First-principles data

| compound | case | method | remark | result |
|---|---|---|---|---|
| surface-hydroxylated m-HfO2(001) (7.6 OH_br/nm²) | surface O atom (bonded to 2 Hf, and to Si of the adsorbate; level with the adsorbate-free surface's top heavy atom) beside the adsorbed product of the step O-H* + SiMe3(NMe2) → O-SiMe3* + HNMe2, surface coverage 0.95 nm⁻² | r2SCAN ΔSCF on r2SCAN+rVV10 geometries | its lab check passed, but had no case like this; the product may have lower forms | BE(O 1s) relative to E_vac of the surface prior to adsorption (single-line experimental calibration) 535.70 eV; XPS chemical shift of O 1s from the substrate component 0.40 eV; O 1s core-level shift excluding final-state screening, relative to the same line of the substrate -0.21 eV; final-state (screening) contribution to the O 1s binding energy shift from the substrate line 0.61 eV |
| OH-terminated amorphous Al2O3 (7.2 OH nm⁻²) | O atom (bonded to C, and to Al of the surface) of intact adsorbed HCOOH, surface coverage 0.90 nm⁻² | PBEsol ΔSCF on r2SCAN+rVV10 geometries | one small patch, and a learned potential made the glass; the surface is metastable, as it has a lower form; at best metastable, as a reacted form is lower | BE(O 1s) relative to E_vac of the surface prior to adsorption (single-line experimental calibration) 538.85 eV; XPS chemical shift of O 1s from the substrate component 2.81 eV |
| bare α-quartz SiO2(0001), closed by siloxane bridges | surface O atom (bonded to 2 Si; 0.1 Å below the surface's top heavy atom; one of 21 alike) | r2SCAN ΔSCF on r2SCAN+rVV10 geometries | its lab check passed, but had no case like this | E_B(O 1s) (E_vac = 0, calibrated to one experimental line) 538.64 eV; XPS chemical shift of O 1s from the substrate component 0.32 eV; O 1s core-level shift excluding final-state screening, relative to the same line of the substrate 0.05 eV; final-state (screening) contribution to the O 1s binding energy shift from the substrate line 0.27 eV |
| bare AlN(10-10) | O atom (bonded to C, and to Al of the surface) of intact adsorbed acetylacetone (enol), coverage 1.08 per nm² | r2SCAN ΔSCF on r2SCAN+rVV10 geometries | its lab check passed, but had no case like this; at best metastable, as a reacted form is lower | BE(O 1s) relative to E_vac of the surface prior to adsorption (single-line experimental calibration) 536.34 eV |
| Si(111), with one H on each top Si atom | O atom (in C5H9O2; bonded to H and C; donating an H bond to O) of reacted acetylacetone (enol) (turned into C5H9O2 (with H from the slab, on Si)), coverage 0.87 per nm² | HSE06 ΔSCF on r2SCAN+rVV10 geometries | other products may be lower | BE(O 1s) relative to E_vac of the surface prior to adsorption (single-line experimental calibration) 537.34 eV |
| gaseous hexafluoroacetylacetone (enol) (Hhfac) | O atom (bonded to C; accepting an H bond from O), isolated-molecule calculation | HSE06 ΔSCF on r2SCAN+rVV10 geometries | - | E_B(O 1s) (E_vac = 0, calibrated to one experimental line) 538.91 eV; O 1s chemical shift referenced to the oxygen atom bonded to 2 H in the free H2O molecule -0.99 eV |
| OH-terminated amorphous InGaZnO4 (6.9 OH nm⁻²) | O atom (in C6H15O3Si; bonded to C and Si; accepting an H bond from O; one of 2 alike) of the adsorbed product of the step O-H* + Si(OEt)4 → O-Si(OEt)3* + EtOH, surface coverage 0.86 nm⁻² | HSE06 ΔSCF on r2SCAN+rVV10 geometries | its lab check passed, but had no case like this; one small patch, and a learned potential made the glass; the surface is metastable, as it has a lower form; the product may have lower forms | BE(O 1s) relative to E_vac of the surface prior to adsorption (single-line experimental calibration) 537.14 eV; XPS chemical shift of O 1s from the substrate component 2.61 eV |
| SiO2/Si(001) stack compressed biaxially by 1.5% | mean line of the regular O atoms inside the amorphous SiO2 in a stack | r2SCAN ΔSCF on HSE06 geometries | one small model of the interface | E_VBM(Si) − E_CL(O 1s), calibrated to one experimental line 532.74 eV |